Calculated properties

Within one-shot HSE06 on r2SCAN+rVV10 orbitals and geometries, a free-standing (010) film of 4 cation layers cut from monoclinic (P21/c) HfO2 (bare) (remark: not checked against measurements; it may have no barrier to the lower form; only metastable) is found to have a γ_surf (mean of both faces) of 2.03 J/m² and a total energy relative to the bulk m-phase (P21/c) of 836.3 meV per cation.
Within one-shot HSE06 on r2SCAN+rVV10 orbitals and geometries, a free-standing (001) film of 6 cation layers cut from polar orthorhombic (Pca21) Hf0.5Zr0.5O2 (polar axis c, Hf and Zr in alternate planes, with 1 × (O replaced by N on the positive face and H⁺ added on the negative face) per 26 Å² cell) (remark: not checked against measurements) is found to have a γ_surf (mean of both faces, relative to the crystal and free NH3 and H2O at 0 K) of 2.25 J/m², an excess energy over the bulk monoclinic (P21/c) polymorph and free NH₃ and H₂O molecules at 0 K of 685.9 meV per cation and a bulk energy of the parent phase with respect to monoclinic P21/c bulk of 66.7 meV per cation.
a slab model of the orthorhombic Pca21 ZrO₂ (001) surface (free-standing, 3 cation layers) (P ∥ c, F⁻(ads) on the P+ face and substitutional F_O on the P− face, 1 of each per 27 Å² cell) was studied in one-shot HSE06 on r2SCAN+rVV10 orbitals and geometries (remark: not checked against measurements), where its γ_surf (mean of both faces, relative to the crystal and free HF and H2O at 0 K) equals 0.93 J/m², its excess energy over the bulk monoclinic (P21/c) polymorph and free HF and H₂O molecules at 0 K equals 580.4 meV per cation and its bulk energy of the parent phase with respect to monoclinic P21/c bulk equals 62.4 meV per cation.